## Ba2IrO3 (space group Immm), (010) surface, 6.0 Å film
SG4 results
electron work function: 2.99 eV

## Ta2CN (space group Cmc21), (110) slab, thickness t = 12.4 Å
r²SCAN+rVV10 results
electron work function: 3.05 eV

## MnGaSn (space group I4/mmm), (001) surface, 18.3 Å film
PBEsol+SOC results
electron work function: 4.70 eV

## Pd4Cu3Ga2 (space group P-3m1), (10-10) surface, 3.6 Å film
r²SCAN results
remark: doubtful
electron work function: 4.61 eV

## Ti2TaSiC4 (space group P3m1), (11-20) slab, thickness t = 4.9 Å
r²SCAN+D3(BJ) results
electron work function: 3.92 eV

## Ta2BP (space group P63/mmc), (11-20) slab, thickness t = 8.3 Å
MGGAC results
electron work function: 4.33 eV

## Cu2CaAs2 (space group P4/nmm), (100) slab, thickness t = 6.2 Å
HSEsol results
electron work function: 4.63 eV

## Rh4Pd, (001) film, about 14 Å thick ({110} on the underlying cubic axes), with Co for the outermost Rh
r²SCAN results
remark: doubtful
electron work function: 4.45 eV

## Au3Mn (space group I4/mmm), (100) slab, thickness t = 4.0 Å
r²SCAN results
electron work function: 4.93 eV

## Zr2ScMg (space group P4mm), (110) slab, thickness t = 8.9 Å
rev-vdW-DF2 results
electron work function: 3.73 eV

## ZnPt5Ta4 (space group P4/mmm), (101) slab, thickness t = 8.3 Å
PBEsol results
electron work function: 4.59 eV

## Zn4Au3Mg (space group C2/m), (010) slab, thickness t = 9.1 Å
BEEF-vdW results
electron work function: 4.39 eV

## Ti2SbTe2 (space group R-3m), two-dimensional crystal, 2-layer slab
r²SCAN+SOC results
electron work function: 4.79 eV

## CaZnGe (space group P-6m2), (11-20) surface, 4.2 Å film
LDA results
electron work function: 2.97 eV

## Cr2GaC (space group R-3m), (11-20) surface, 7.1 Å film
HSE12 results
remark: doubtful
electron work function: 4.09 eV

## CuPt2Y (space group I4/mmm), (100) slab, thickness t = 8.2 Å
HSE06 results
electron work function: 3.54 eV

## AlB2As3 (space group I-4m2), (100) slab, thickness t = 5.3 Å
HSE06 results
remark: doubtful
electron work function: 4.92 eV

## WTiN (space group I41md), (110) slab, thickness t = 8.9 Å
r²SCAN results
electron work function: 3.55 eV

## Sn4SSe7, bismuth substitutional on selenium (site 7 of 7) in a sheet, site fraction 1/21
PBEsol results
remark: doubtful
electron work function: 5.50 eV

## Au4Ag5In (space group C2/m), (100) surface, 21.7 Å film
HSE12 results
remark: doubtful: the k-mesh, or the interpolation on it, may be too coarse
electron work function: 4.34 eV

## PtBa (space group P63/mmc), (11-20) slab, thickness t = 7.5 Å
PBEsol results
electron work function: 2.66 eV

## B1 InAs, (110) slab, thickness t = 12.0 Å
vdW-DF-cx results
electron work function: 4.76 eV
measured: InAs (F-43m): work function = 4.9 eV (single crystal, (110) face, cleaved facet)

## Pt2MnZr (space group I4/mmm), (100) slab, thickness t = 6.0 Å
LDA results
electron work function: 4.10 eV

## SnInZn (space group F-43m), (110) slab, thickness t = 13.9 Å
r²SCAN results
electron work function: 4.21 eV